When the (010) surface of CsAgS3 (space group C2/c) (12.9 Å film) is calculated with r2SCAN+D3(BJ), the ionization energy is 4.98 eV. When the (100) surface plane of Cs2F5OV (space group No. 107) (d_slab = 9.3 Å) is calculated with DFT (r2SCAN), the calculated band gap is 2.96 eV. When Na substituting for Ba in BaSbSe2F (space group P21/c) (1 in 8) is calculated with HSE06+D3(BJ) (remark: doubtful: it includes the strain energy of another functional's geometry), the substitution energy is 4.77 eV. When Br6Ga2Pb (space group No. 146) is calculated with DD-r2SCANH, the calculated widest gap near the Fermi level is 4.525 eV and the calculated gap between filled and empty levels is 4.525 eV. We ran hybrid DFT (HSE06) on a (100)-cut slab of GeHfTe (around 10 angstroms thick, outermost germanium swapped out for silicon) and found that its work function is 4.52 eV. When a (110)-cut slab of Al2NiTa (thickness t ≈ 8 Å (ordered-cell indices), Ga substitution at the outermost Al sites) is calculated with hybrid DFT (HSE06), the calculated band gap is 0.00 eV. When Al2Rh3W (space group No. 123) is calculated with optPBE-vdW, the volume is 14.0 Å³/atom. We ran SCAN+rVV10 on Cl3F3Tl2V (space group No. 42) (remark: doubtful: it includes the strain energy of another functional's geometry) and found that its formation energy is -2.03 eV/atom. When the (110) surface plane of CuHfPd (space group No. 123) (d_slab = 7.1 Å) is calculated with r2SCAN+SOC, the work function is 4.32 eV. Experiment gives NbSi2 (P6222) a work function of 4.19 eV (298 K). We ran DFT-PBEsol on the (0001) surface plane of C40 niobium disilicide (d_slab = 13.1 Å) and found that its work function is 4.09 eV. When a Pt atom occupying an Au lattice site (Pt_Au) (site 3 of 3) in Au2NiSc3 (space group No. 164) (25% Pt-doped) is calculated with HISS, the density of states within about 0.4 eV of the Fermi level is 0.491 states/eV per atom. We ran hybrid DFT (HSE06) on a Cl atom occupying a F lattice site (Cl_F) in F6GeHg (space group No. 148) (1-in-24 replacement) and found that its calculated widest gap near the Fermi level is 3.983 eV and its calculated gap between filled and empty levels is 3.983 eV. We ran HSE12 on the (10-11) surface of IrCo (space group R-3m) (4.5 Å film) (remark: doubtful: the cells may be in different spin or electronic states, so their differences needn't come from the stated change) and found that its net magnetic moment is 1.54 μB/atom. We ran r2SCAN+rVV10 on NbNiSi (space group No. 74) and found that its density of states within about 0.4 eV of the Fermi level is 0.610 states/eV per atom. We ran r2SCAN+SOC on the (11-20) surface plane of CuGePSe (space group No. 160) (d_slab = 9.6 Å) and found that its ionization energy is 4.97 eV. We ran hybrid DFT (HSE06) on a (101)-cut slab of RuTi3Zn2 (around 9 Å thick, {310} surface in the parent cubic setting) and found that its calculated band gap is 0.00 eV. We ran r2SCAN+rVV10 on Fe substituting for Ga in chalcopyrite CuGaSe2 (space group I-42d) (1 in 8) and found that its net spin moment of the cell is 5 μB and its largest spin moment on one atom is 3.606 μB. When the (10-10) surface plane of AgIn2Sc3 (space group No. 164) (d_slab = 8.5 Å) is calculated with DFT-PBEsol, the surface energy is 1.27 J/m2. We ran DFT (r2SCAN) on a neutral Mo interstitial in TlMo2O2Cl7 (space group P-1) (24-atom cell) and found that its net spin moment of the cell is 6 μB and its largest spin moment on one atom is 2.221 μB. We ran DFT-PBEsol on AgNi2Sn4 (space group No. 166) and found that its lattice constant a is 4.217 Å and its lattice constant c is 26.53 Å. We ran DFT (r2SCAN) on IrLaOSb (space group No. 129) and found that its density of states within about 0.4 eV of the Fermi level is 0.335 states/eV per atom. When a Co atom occupying a Si lattice site (Co_Si) (next to 2 Si and 6 Zr) in ZrSi2 (zirconium disilicide) (space group No. 15) (1-in-20 replacement) is calculated with DFT (r2SCAN), the density of states within about 0.4 eV of the Fermi level is 0.254 states/eV per atom, the spin polarisation near the Fermi level is -11.02 %, the net spin moment of the cell is 1.777 μB and the largest spin moment on one atom is 1.647 μB. When PtPd2Ag3 (space group P-3m1) is calculated with hybrid DFT (HSE06), the shear modulus (Hill average) is 42.92 GPa, the Young's modulus (Hill average) is 116.6 GPa, the elastic constant C11 is 209.7 GPa, the elastic constant C12 is 105.6 GPa, the elastic constant C13 is 96.08 GPa and the elastic constant C33 is 218.8 GPa. When AuCu4Zn4 (space group No. 139) is calculated with DFT-PBEsol, the formation energy is -0.10 eV/atom.